DFT results

## Mg3PtAl3Ge2 in P-62m
LAK results
remark: doubtful
near-Fermi-level density of states (DOS, window half-width ≈ 0.4 eV): 0.219 states/eV per atom

## pyrite-type GeN$_{2}$, (0 0 1) face, 11.7 Å film
MACE-MPA-0+D3(BJ) (machine-learned potential) results
surface energy σ: 1.3 J/m2

## Sc$_{3}$HfSn$_{2}$C$_{2}$ in P3m1, trigonal, neutral Sc-on-Hf antisite defect (Sc$_{\mathrm{Hf}}$), 32-atom cell, from the pure elements
DFT (PBEsol) results
E$_{form}$: 0.3 eV

## Pt$_{3}$Ge$_{2}$Si$_{2}$ in C2/m, monoclinic
r2SCAN meta-GGA results
near-Fermi-level density of states (DOS, window half-width ≈ 0.2 eV): 0.266 states/eV per atom

## LiAuS2 in C2/m, (100) surface, 10.1 Å film
AM05 results
computed band gap: 0.4 eV

## CsVMo$_{2}$O$_{8}$ in P$\bar{3}$m1, trigonal, (10$\bar{1}$0) face, 4.9 Å film
DFT-LDA results
remark: doubtful: it includes the strain energy of another functional's geometry
surface energy σ: 1.5 J/m2

## Ge$_{2}$STe in Pmc2$_{1}$, orthorhombic, Ga at the Ge position (Ga$_{\mathrm{Ge}}$) (next to 1 S), 1 in 16
r2SCAN+rVV10 results
substitution energy: 0.0 eV

## SrCu in Pnma, orthorhombic, Hf at the Sr position (Hf$_{\mathrm{Sr}}$) (7-fold site), 1 in 16
HSE06 hybrid DFT results
near-Fermi-level density of states (DOS, window half-width ≈ 0.4 eV): 0.524 states/eV per atom

## Pb$_{2}$SeTe in Pmmn, orthorhombic, I at the Te position (I$_{\mathrm{Te}}$), 1 in 8
DFT (PBEsol) results
substitution energy: -0.2 eV

## Bi$_{2}$InO$_{4}$F in C2/m, monoclinic
SevenNet-l3i5 (machine-learned potential) results
lowest ω$_{opt}$(Γ) (< 0 if imaginary): 54.05 cm^-1

## TiCu$_{4}$ in Pnma, orthorhombic, (1 0 0) face, 8.9 Å film
DFT (PBEsol) results
surface energy σ: 2.0 J/m2

## Na$_{2}$FeSe$_{2}$ in Ibam, orthorhombic, neutral Fe self-interstitial (Fe$_{\mathrm{i}}$), 30-atom cell
DFT (PBEsol) results
remark: not the ground state
net magnetic moment of the simulation cell (spin only): 26 μB
largest atomic spin magnetic moment: 3.192 μB

## HfTa2Cr8Al in P3m1
optB86b-vdW results
near-Fermi-level density of states (DOS, window half-width ≈ 0.4 eV): 0.829 states/eV per atom

## rhombohedral bismuth selenide, Sc at the Bi position (Sc$_{\mathrm{Bi}}$), 1 in 14
GW (G0W0@r2SCAN) results
computed maximum gap around the Fermi energy: 1.033 eV
computed E$_{LUMO}$ − E$_{HOMO}$: 1.033 eV
expt.: undoped Bi2Se3 (tetradymite type, R-3m): band gap 0.28 eV

## PdNiCu$_{4}$ in P4/mmm, tetragonal, (1 0 1) face, 10.2 Å film
WC results
work function Φ: 4.5 eV

## Sr$_{3}$AuIn$_{3}$Ge$_{2}$ in P$\bar{6}$2m, hexagonal, (10$\bar{1}$0) face, 13.0 Å film
DFT (PBEsol) results
near-Fermi-level density of states (DOS, window half-width ≈ 0.2 eV): 0.429 states/eV per atom